Computed values

With LAK on r2SCAN geometries, we obtain for an In atom (bonded to 5 O; to 6 O without the defect; 2.56 Å from the defect) at an O vacancy holding two H (charge +2; as one H on metal and a hydroxyl; the missing O was bonded to 1 In, 1 Ga and 1 Zn; nearest metals Zn at 1.7 Å, Ga at 2.0 Å, In at 2.8 Å, Zn at 3.3 Å and Zn at 3.3 Å) in a-InGaZnO (In:Ga:Zn = 5:1:6) (remark: such values missed their lab check, which had only other elements; a learned potential made the glass) a ¹¹⁵In quadrupole coupling C_Q (eQV_zz/h) of -93 MHz. Calculations on an In atom (bonded to 5 O; to 6 O without the defect; 3.43 Å from the defect) (the higher in coupling of 2 such) at interstitial H (charge -1; as a hydroxyl; nearest metals Zn at 2.4 Å, Zn at 2.4 Å, Zn at 2.4 Å, Zn at 2.9 Å and Zn at 3.0 Å) in amorphous InGaZnO4 with HSE06 on r2SCAN geometries (remark: such values missed their lab check, which had only other elements; a learned potential made the glass; metals trap two of the electrons, and in HSE06 such forms are almost never as stable as charge +1; includes a lasting rearrangement of the glass) yield a ¹¹⁵In quadrupole coupling C_Q (eQV_zz/h) of 287 MHz.